Calculated properties

1. gaseous Ti(C5Me5)Cl3: PBE0-D3(BJ) shortest Ti-C distance (centre to ligand) 2.336 Å, longest Ti-C distance (centre to ligand) 2.352 Å, Ti-Cl distance (centre to ligand) 2.225 Å, intrinsic atomic orbital charge on the central Ti 1.18 e, Bader charge on the central Ti 1.96 e
2. decomposition N(CH3)2* → CH3NCH2* + H* over Al-terminated γ-TiAl(110): harmonic transition-state theory on RPBE//rev-vdW-DF2 log10 of the forward rate constant in s⁻¹ (200 °C) -0.4, log10 of the forward rate constant in s⁻¹ (300 °C) 1.9, log10 of the forward rate constant in s⁻¹ (400 °C) 3.6, log10 of the backward rate constant in s⁻¹ (300 °C, per site at unit coverages) 5.6
3. GaN in the flat-layer P6_3/mmc-type hexagonal structure (planarity imposed), with Ca on 4.17% and Zr on 4.17% of cation sites, zero stress, one Ga44Ca2Zr2N48 special quasirandom structure (SQS): HSE06 on r²SCAN+rVV10 geometries (remark: not checked against measurements) highest filled level relative to the wurtzite phase's (aligned at the anions) 0.54 eV, lowest empty level relative to the wurtzite phase's (aligned at the anions) -0.02 eV
4. W(001)/o-Hf0.5Zr0.5O2/W(001) capacitor with an excess of 6.0 O/nm², model's 27 Hf atoms bonded to seven O in the orthorhombic Hf0.5Zr0.5O2 in a stack: PBEsol on r²SCAN geometries (remark: atoms' shifts narrowly missed their lab check; one small model of the interface; the stack has a lower, rebuilt form; the shift's zero is unsure by a few tenths of an eV; the frozen core made Hf's shifts 21% too large in test molecules) mean initial-state Hf 4f binding-energy shift (relative to the mean line 3 to 5.5 Å from the metal in the orthorhombic Hf0.5Zr0.5O2) -0.03 eV, lowest initial-state Hf 4f binding-energy shift (relative to the mean line 3 to 5.5 Å from the metal in the orthorhombic Hf0.5Zr0.5O2) -0.22 eV, highest initial-state Hf 4f binding-energy shift (relative to the mean line 3 to 5.5 Å from the metal in the orthorhombic Hf0.5Zr0.5O2) 0.40 eV
5. TiSi2 (titanium disilicide) (Cmcm, orthorhombic), jump of one matrix titanium atom into an adjacent vacant titanium site, hop length 3.57 Å, hop vector (0, 0, 1) in units of the lattice vectors a, b, c: RPBE + a wind-force scattering model (remark: the same calculation in r2SCAN missed its lab check; its sign is often wrong in transition metals) electron-wind coefficient K, the wind's effective charge times the resistivity (negative if pushed along the electron flow) (current along the jump) -392 μΩ cm
6. the reaction Sc(Me-amd)2* → Sc(CH3NC(CH3)NCH2)(Me-amd)* + H* on Al/Sc-terminated Al3Sc(111), Me-amd: N,N'-dimethylacetamidinate: harmonic transition-state theory on rev-vdW-DF2 (remark: this method missed its lab check on barriers) log10 of the forward rate constant in s⁻¹ (200 °C) 5.0, log10 of the forward rate constant in s⁻¹ (300 °C) 6.4, log10 of the forward rate constant in s⁻¹ (400 °C) 7.4, log10 of the backward rate constant in s⁻¹ (300 °C, per site at unit coverages) 5.7
7. Al2O3 on Al0.25Ga0.75N(0001), O atom (bonded to 3 Al at 1.85 to 1.90 Å; 2.4 Å from the defect's centre; 1.3 Å into the amorphous Al2O3 from the interface at the N face (000-1) of Al0.25Ga0.75N) at an O vacancy (charge +1; spin moment 1 μB; 3.2 Å into the amorphous Al2O3 from the interface at the N face (000-1) of Al0.25Ga0.75N) in a stack: PBEsol ΔSCF on HSE06 geometries (remark: atoms' shifts narrowly missed their lab check; one small model of the interface; the glass has partly ordered; the mean of any spin-split line) core-level O 1s binding-energy shift (relative to the mean line inside the amorphous Al2O3 without the defect) 0.77 eV
8. H-terminated Si(001)-(2×1) apart from the reaction site, with one subsurface C atom directly below the reaction site, reaction Ge2H6(g) → GeH3* + GeH3* (dissociative adsorption) at the two atoms of one dimer (bare Si and bare Si), in-plane supercell area 2.36 nm²: RPBE//r²SCAN+rVV10 (remark: r2SCAN+rVV10 missed its lab check on barriers; a lower path may exist) activation barrier (from the adsorbed state) 1.22 eV, transition-state energy (relative to the separated reactants) 1.27 eV, reverse barrier 3.02 eV, overall barrier (largest rise from any state to a later one) 1.27 eV